DFT results

| formula | space group | case | functional | result |
|---|---|---|---|---|
| Cu2TeSe | P-6m2 | -3% biaxial strain in the (0001) plane | MS2 | average DOS within approximately ±0.2 eV of the Fermi level 0.536 states/eV per atom; ΔE vs. the undeformed cell 10.63 meV atom⁻¹; direction-averaged in-plane stress σip (positive for tension) -2.685 GPa |
| RuIrCuAl | P4mm, #99 | - | rSCAN | average DOS within approximately ±0.2 eV of the Fermi level 0.800 states/eV per atom; ⟨vF⟩ 2.863 10⁵ m/s |